We ran HSE06 on Cd5 Mg1 S1 Te5 (space group P3m1, no. 156) and found that its calculated widest gap near the Fermi level is 1.580 eV and its calculated gap between filled and empty levels is 1.580 eV.
When the (0001) surface of Fe2CoNi2 (space group R-3m) (10.1 Å film) is calculated with LDA (VWN) (remark: doubtful: it includes the strain energy of another functional's geometry), the surface energy is 2.3 J/m2.